Calculated properties

formula; symmetry; system; method; result
orthorhombic potassium palladium selenide K2PdSe2; #36; -; DFT (PBEsol); volume 27.3 Å³ per atom
monoclinic Cd4Zn6TeS3Se6; #6; -; DFT (r2SCAN); energy of mixing from Cd2Zn3S2Se3 and Cd2Zn3Te2Se3 in the R3m structure -8.158 meV/atom
tetragonal Mg-Zr-Rh compound MgZrRh (100) surface; #129; film 6.5 angstroms in thickness; DFT (r2SCAN); work function 3.31 eV
triclinic VNICl3; #2; isolated sheet, thickness 1 layer; PET-OMAD-S+D3(BJ) (machine-learned potential); cleavage energy 0.29 J/m²
rhombohedral Ba3SeO6; #148; point defect V_{O}⁰, supercell size: 30 atoms, reference: pure elements; DFT (r2SCAN); formation energy 3.09 eV
trigonal Hf5ZrC3N3; #156; point defect V_{N}⁰ (site 1 of 3), 36 atoms per supercell; DFT (r2SCAN); density of states within about 0.4 eV of the Fermi level 0.227 states/eV per atom
trigonal hafnium gallium carbide Hf10Ga6C; #162; point defect Hf_{Ga}⁰, supercell size: 34 atoms, reference: pure elements; DFT (PBEsol); formation energy 2.45 eV
tetragonal yttrium cadmium germanide Y2CdGe2; #127; point defect Hg_{Cd}, 1 in every 6 substituted; hybrid DFT (HSE06); substitution energy 0.16 eV